First-principles data

| compound | symmetry | functional | result |
|---|---|---|---|
| PtCoCu2Al6 | P3m1, #156 | WC | electronic density of states near the Fermi level (within about 0.2 eV) 0.237 states/eV per atom |
| Mg3Pd4Cd2 | P-3m1, #164 | HSEsol | atomic volume 16.4 A^3/atom |
| C2H8Cl2N4S2Zn | P-1, #2 | MACE-MPA-0+D3(BJ) (machine-learned potential) | E_form -0.55 eV/atom |
| ordered SrSi0.25Ge0.75 | Cm, #8 | r2SCAN | cell length a 9.662 Å; b-axis lattice constant 8.308 Å; cell length c 6.172 Å; crystal density 4.345 g cm⁻³; average nearest-neighbor distance 2.923 Å; lattice angle β of the conventional cell 113.0 ° |